First-principles data

Formula & Space group & Case & Method & Remark & Formation energy [eV] \\
\hline
RuPt4NiGe4 & Amm2 & neutral Ge vacancy (next to 2 Ni, 4 Pt and 2 Ru), 30-atom cell, from the pure elements & optB88-vdW & doubtful: it includes the strain energy of another functional's geometry & 1.6 \\